{"formula": "T-phase (P42/nmc) Hf₀.₅Zr₀.₅O₂ (001) film with 6 layers of metal ions and vacuum on both sides", "case": "indexed on a 3.6 × 3.6 × 5.2 Å cell, Hf and Zr in alternate planes, at -3% biaxial strain, bare", "xc": "HSE06 on r2SCAN+rVV10 geometries", "remark": "not checked against measurements; the k-mesh can miss a band edge", "χ (bulk CBM, two-surface average) [eV]": 2.82}
{"formula": "freestanding HfO₂ membrane with (001) faces and 6 cation layers, derived from the polar oIII polymorph (Pca2_1)", "case": "polar axis c, with 2 NH3 taken up on each face per 26 Å² cell, faces named by its polarization as cut", "xc": "HSE06 on r2SCAN+rVV10 geometries", "remark": "not checked against measurements; the lowest empty level may be a vacuum state; the film left that phase as it relaxed, and what it became depends on the search; sensitive to the arrangement of H; the k-mesh can miss a band edge", "electron affinity χ of the positively poled surface [eV]": 0.59, "electron affinity E_vac − E_C on the side with negative bound polarization charge [eV]": 0.57, "calculated bandgap (counting any surface states) [eV]": 4.41}
{"formula": "T-phase (P42/nmc) ZrO₂ (100) film with 8 layers of metal ions and vacuum on both sides", "case": "indexed on a 3.6 × 3.6 × 5.2 Å cell, at +1.5% biaxial strain, bare", "xc": "one-shot HSE06 on r2SCAN+rVV10 orbitals and geometries", "remark": "not checked against measurements; it may have no barrier to the lower form; only metastable; the k-mesh can miss a band edge", "χ (bulk CBM, two-surface average) [eV]": 1.94}